Calculated properties

Q: What does PBEsol+D3(BJ) give for Ag4OS in P-43m?
A: The formation energy is 0.10 eV atom⁻¹.

Task: estimate the PBEsol result for Cu2ScAlO4 in P2/m (remark: doubtful).
Answer: hole effective mass mh* harmonically averaged over directions 1.186 m0

Task: estimate the r2SCAN result for Na2CO3 in C2/m (+3.6% biaxial strain in the (100) plane, other dimensions held) (remark: doubtful).
Answer: hole effective mass mh* harmonically averaged over directions 3.186 m0

Task: estimate the PBEsol result for Pb2HfZrO6 in Fm-3m.
Answer: volume per atom 14.0 Å^3/atom